Calculated properties

According to r²SCAN+rVV10, a chromium substitutional on vanadium (6-fold site) in HfNbV2O8 (space group Cm, No. 8) (1 in 6) has a N(E) within ~0.4 eV of E_F of 0.094 states/eV per atom, an electron spin polarization in an energy window around E_F of 99.96 %, a cell spin magnetic moment of 10 μB and a maximum atom-resolved spin moment of 2.476 μB.
According to HSE06 hybrid DFT, Y5PdIn4 (space group P4/mmm, No. 123) (remark: doubtful: it includes the strain energy of another functional's geometry) has a ΔE_f of -0.7 eV/atom.
At the DFT-LDA level, a slab model of the (11-20) surface of In3Te2 (about 9 Å thick) shows a calculated band gap of 0.0 eV.
According to SOGGA, a (11-20)-oriented surface of V4SnC2Se (space group P-6m2, No. 187) (7.7 Å film) (remark: doubtful: it includes the strain energy of another functional's geometry) has a surface energy per unit area of 2.3 J/m2.
According to SOGGA11, HfSn3S5Se3 (space group Pm, No. 6) has a calculated widest gap in the density of states around E_F of 0.628 eV and a calculated energy gap between occupied and unoccupied states of 0.628 eV.
According to HSE06 hybrid DFT, Ba2SrGa (space group P4/mmm) has a N(E) within ~0.4 eV of E_F of 0.790 states/eV per atom.
At the TASK level, a (0 1 0)-oriented surface of MgZn4O5 (space group Immm, No. 71) (8.5 Å film) shows an IP of 4.7 eV.
At the rev-vdW-DF2 level, YPt2Al (space group R-3m, No. 166) shows a N(E) within ~0.4 eV of E_F of 0.472 states/eV per atom.
At the vdW-DF-cx level, a (11-20)-oriented surface of SrCu3 (space group R-3m, No. 166) (6.2 Å film) shows a N(E) within ~0.2 eV of E_F of 0.386 states/eV per atom.
According to PBEsol+D3(BJ)-ATM, VAu (space group P2_1/m, No. 11) has a N(E) within ~0.2 eV of E_F of 0.749 states/eV per atom and a mean carrier speed at the Fermi energy of 3.275 10⁵ m/s.
According to DFT-LDA, neutral arsenic on the indium site (site 4 of 4) in In6PAs5 (space group R3, No. 146) (48-atom cell, from the pure elements) (remark: doubtful: it includes the strain energy of another functional's geometry) has a formation energy of 1.6 eV.
According to r2SCAN meta-GGA, the (0001) surface of Co2Ni3Cu (space group P-3m1) (6.1 Å film) (remark: doubtful) has an electron spin polarization in an energy window around E_F of -81.13 %.
At the r²SCAN+rVV10 level, a bismuth substitutional on tin (site 2 of 3) in Sn3GeSi6 (space group R3m, No. 160) (1 in 12) shows a calculated energy gap between occupied and unoccupied states of 0.000 eV.
According to GGA-PBEsol, V3C (space group Pnma, No. 62) has a ΔE_f of -0.4 eV/atom.
At the HSE06 hybrid DFT level, a gold substitutional on platinum (6-fold site) in La3Pt4Ga4 (space group C2/m, No. 12) (1 in 12) (remark: doubtful: it includes the strain energy of another functional's geometry) shows a ΔE_sub of 1.2 eV.
At the GGA-PBEsol level, a neutral missing sulfur atom (next to 1 Ti and 2 Zr) in a sheet of Zr2TiS6 (27-atom cell, from the pure elements) (remark: doubtful) shows a formation energy of 2.4 eV.
At the r²SCAN+rVV10 level, a vanadium substitutional on silicon in SiN2 (space group Pa-3, No. 205) (1 in 16) shows a cell spin magnetic moment of 1 μB and a maximum atom-resolved spin moment of 1.051 μB.
According to GGA-PBEsol, a (10-10)-oriented surface of Zr3N (space group R-3c, No. 167) (8.1 Å film) has a surface energy per unit area of 2.2 J/m2.
At the optB88-vdW level, Cd3S2O (space group Cc, No. 9) (remark: doubtful: it includes the strain energy of another functional's geometry) shows a ΔE_f of -1.0 eV/atom.
According to r2SCAN meta-GGA, a niobium substitutional on vanadium (10-fold site) in VNi (space group Pnma, No. 62) (1 in 16) has a N(E) within ~0.4 eV of E_F of 0.959 states/eV per atom.
At the r2SCAN meta-GGA level, Sb substituting for Se in Rb2Cd2OSe2 (space group C2/m) (1 in 8) (remark: doubtful) shows a cell spin magnetic moment of 0.333 μB and a maximum atom-resolved spin moment of 0.103 μB.
According to r2SCAN meta-GGA, Se substituting for P (site 2 of 5) in InAl4P5 (space group Cm) (10% Se) has a lattice parameter a of 13.04 Å, a b-axis lattice constant of 3.952 Å, a unit-cell edge length c of 9.662 Å, a ⟨d⟩ from the doped site to its 4 NNs of 2.543 Å and a volume change per atom of 0.763 %.
According to HSE06 hybrid DFT, a selenium substitutional on polonium in Ra2CuPoO6 (space group Fm-3m, No. 225) (1 in 4) has a N(E) within ~0.4 eV of E_F of 0.239 states/eV per atom.
According to HSE06 hybrid DFT, a (1 1 0)-oriented surface of WMo3 (space group Fm-3m, No. 225) (6.7 Å film) has a calculated band gap of 0.0 eV.
At the MACE-MPA-0 (machine-learned potential) level, V3Ru2 (space group P4/mmm, No. 123) shows a bulk elastic modulus of 233 GPa.
At the HISS level, HfZnGa6 (space group P4/mmm, No. 123) shows a N(E) within ~0.4 eV of E_F of 0.322 states/eV per atom.
According to revTPSS, the (100) surface of CaB2C2 (space group I4/mcm) (10.7 Å film) has an EA of 3.8 eV.
At the r2SCAN meta-GGA level, a (1 0 0)-oriented surface of Zr2Co2Al (space group Immm, No. 71) (8.0 Å film) shows an average distance from each atom to its closest neighbor of 2.464 Å, a vertical distance between the film's topmost and bottommost nuclei of 6.307 Å and a shortest nearest-neighbor distance of 2.291 Å.
At the SevenNet-0 (machine-learned potential) level, a phosphorus substitutional on oxygen (next to 3 Mg and 1 Zn) in MgZnO2 (space group Pmc2_1, No. 26) (1 in 16) shows a ΔE_sub of 6.1 eV.
At the PBEsol+D3 level, a (1 0 0)-oriented surface of K4OBr2 (space group I4/mmm, No. 139) (10.2 Å film) shows a calculated minimum vertical band gap of 1.306 eV.
At the HSE06 hybrid DFT level, a (11-20)-oriented surface of BaGa (space group P6_3/mmc, No. 194) (11.2 Å film) shows a work function φ of 2.6 eV.
At the HSE06 hybrid DFT level, a neutral missing nitrogen atom in K2NaAg3C6N6 (space group P-31m, No. 162) (36-atom cell, from the pure elements) shows a formation energy of 5.6 eV.